Calculations on NaMgPO4 (sodium magnesium orthophosphate) in No. 33 with r2SCAN+rVV10 yield a magnetic moment per atom of 0.00 μB/atom.

With r2SCAN+rVV10, we obtain for AlCuP4Sn2 in No. 82 a magnetic moment per atom of 0.00 μB/atom.

Calculations on HPZr in No. 187 with GGA-PBE yield a magnetic moment per atom of 0.00 μB/atom.

With r2SCAN+rVV10, we obtain for PtGeTe in P213 a magnetic moment per atom of 0.00 μB/atom.

Calculations on O7P2RbSc in No. 160 with r2SCAN meta-GGA yield a magnetic moment per atom of 0.00 μB/atom.

Calculations on InSBr (indium thiobromide) in No. 160 with optB86b-vdW yield a magnetic moment per atom of 0.00 μB/atom.

Calculations on H2Rb3SbSn in No. 160 with r2SCAN+rVV10 yield a magnetic moment per atom of 0.00 μB/atom.

Calculations on F6GeHg2Sr in No. 225 with r2SCAN meta-GGA yield a magnetic moment per atom of 0.00 μB/atom.